We ran r²SCAN on Hf₂GeC (P4/mmm) and found that its volume is 16.2 Å³ per atom. When Mn4BC (I422) is calculated with MS-B86bl, the volume is 8.4 Å³ per atom. When Y₃Ca (P4/mmm) is calculated with PET-OMat-S (machine-learned potential), the energy relative to the P-6m2 structure is 25.54 meV/atom. We ran GGA-PBEsol on Al₂CuNiPt₂Ti₂ (P4̄m2) (P = 10 GPa) and found that its density of states within about 0.2 eV of the Fermi level is 0.617 states/eV per atom. When In₂SrO₄ (P2₁/m) is calculated with SevenNet-0 (machine-learned potential), the energy of formation is -1.96 eV per atom. When Ga₂Cu₂SO₃ (Cm) is calculated with r²SCAN, the mean electron mass is 0.43 electron masses. We ran WC on KLaPbSeTe₂ (Cmcm) (remark: doubtful) and found that its mean electron mass is 1.24 electron masses. When SnPb₃S₃Se (R3m) is calculated with r²SCAN, the lowest optical phonon at the zone centre (negative if imaginary) is -44.94 cm⁻¹. We ran B3LYP on ordered Si₀.₅Ge₀.₅ (P3m1) (P = 3 GPa) and found that its lowest optical phonon at the zone centre (negative if imaginary) is 63.93 cm⁻¹. We ran HSE on Zn₂NI (P6₃/mmc) (P = 0.5 GPa) and found that its theoretical band gap is 0.00 eV. We ran HSE on CuGa3Sb2Se2 (P-4m2) (on the lattice of CuGa3As2Se2) (remark: without LO-TO splitting) and found that its top optical phonon is 286 cm⁻¹. When HfHgBr₆ (R3̄) is calculated with r²SCAN (remark: without LO-TO splitting), the top optical phonon is 206 cm⁻¹. When TeO₃ (P6₃22) is calculated with GGA-PBEsol (remark: doubtful: two programs disagree under PBEsol), the energy of formation is -0.88 eV per atom. Experiment gives TeO3 (R-3c) a formation enthalpy of -352 kJ/mol. When CoV₃Hf₂ (R3̄m) (-2% [112̄0] uniaxial strain) is calculated with HSE, the volume is 15.3 Å³ per atom. When ZnSb₂Se (R3m) (lattice parameters set to ZnSb₂Te values) is calculated with PBEsol+D3, the lowest optical phonon at the zone centre (negative if imaginary) is 32.84 cm⁻¹. When PtAgCu6 (P4/mmm) is calculated with MACE-MPA-0 (machine-learned potential), the bulk modulus is 134 GPa. We ran DFT-LDA on BaAgOH (P4/nmm) (remark: doubtful: it includes the strain energy of another functional's geometry) and found that its energy of formation is -1.30 eV per atom. When MnP-type NiSi (Pnma) (+1.5% biaxial strain in the (001) plane) is calculated with r²SCAN, the resistivity at 300 K is 9.5 μΩ cm. In experiments on unstrained NiSi (Pnma), the resistivity is 14 μΩ cm. When Ge₃Si₂C₃ (Fmm2) is calculated with GGA-PBEsol, the energy of formation is 0.31 eV per atom. We ran r²SCAN on NbYSe₄ (I4₁/a) and found that its energy of formation is -1.21 eV per atom. When ordered NaTaSe₀.₅S₁.₅ (P3m1) is calculated with r²SCAN+rVV10+SOC, the mean electron mass is 0.51 electron masses. When IrRuW₂ (I4/mmm) is calculated with r²SCAN+SOC, the volume is 14.8 Å³ per atom. We ran r²SCAN on ordered In₀.₂Ga₀.₈P (I4̄m2) and found that its mean electron mass is 0.27 electron masses. We ran PET-MAD-S 1.6 (machine-learned potential) on Mg3Hg2Te5 (R3m) (at 4 GPa) (remark: without LO-TO splitting) and found that its top optical phonon is 311 cm⁻¹. We ran DFT-LDA on AuCoP (P4/nmm) and found that its theoretical band gap is 0.00 eV. When Pt₂Re (Cmcm) is calculated with r²SCAN-L, the volume is 15.2 Å³ per atom. We ran HSE on Ga₂In₄P₃As₃ (P3m1) (P = 1 GPa) and found that its change in volume is -1.435 %. We ran r²SCAN+D3(BJ) on ordered PtSe₁.₅Te₀.₅ (P3m1) (-1% [11̄00] uniaxial strain) and found that its lattice constant a is 3.794 Å, its lattice constant c is 10.38 Å, its density is 9.629 g/cm³, its mean distance to the nearest neighbour is 2.550 Å, its shortest distance from Se to its first shell of neighbours is 2.525 Å and its longest distance from Se to its first shell of neighbours is 2.559 Å. When ZnRhMg (P6̄2m) is calculated with GGA-PBEsol (remark: without LO-TO splitting), the top optical phonon is 264 cm⁻¹. When SnZnO₃ (Amm2) is calculated with GGA-PBEsol, the lowest optical phonon at the zone centre (negative if imaginary) is -29.14 cm⁻¹. When ZnCa₂O₂ClBr (I4mm) is calculated with r²SCAN, the density is 3.923 g/cm³, the mean distance to the nearest neighbour is 2.351 Å, the lattice constant a is 3.951 Å, the lattice constant c is 15.88 Å and the mean distance from the Ca site to its 4 nearest neighbours is 2.488 Å. When SrZn2P2 (I4/mmm) is calculated with r²SCAN, the mean electron mass is 0.27 electron masses.